Simulation summary

| formula | symmetry | case | theory | result | measured |
|---|---|---|---|---|---|
| CdS | R3m | - | DSH | theoretical bandgap energy 2.54 eV | CdS (P63mc): band gap = 2.42 eV (bulk) |
| Ag1 Br1 C1 O1 | Pmn21 | - | PET-OMAD-S+D3(BJ) (machine-learned potential) | cell volume per atom 20.6 A^3/atom | - |
| Ba1 Ge2 In4 Si1 | P4/mmm | - | PBEsol | density 6.212 g/cc; mean nearest-neighbour (NN) spacing 2.903 Å; length of lattice vector a 4.897 Å; c-axis lattice parameter 8.582 Å; ⟨dNN⟩ (In site, 4-fold coordination) 2.870 Å | - |
| ordered NaCd0.5Zn1.5Al0.5Ga0.5S4 | P1 | on the lattice of Ag2CdZn3AlGaS8 | r2SCAN | wavenumber of the lowest-lying optical phonon at the Brillouin zone centre (negative if imaginary) 51.13 cm⁻¹; one-third of the trace of the high-frequency dielectric tensor 4.677; mean long-wavelength refractive index 2.163 | - |
| Br1 Ca1 In1 O2 | C2/m | - | HSE06 | theoretical direct band gap 4.120 eV | - |
| Ga2 Ge1 O4 | Ama2 | +1% biaxial strain in the (010) plane | HSE12 | theoretical bandgap energy 4.97 eV | - |
| Bi1 Br6 In1 Rb2 | R3 | - | CAM-B3LYP | theoretical bandgap energy 5.10 eV | - |
| Mg1 Rh2 Ta1 | I4/mmm | - | rev-vdW-DF2 | cell volume per atom 15.3 A^3/atom | - |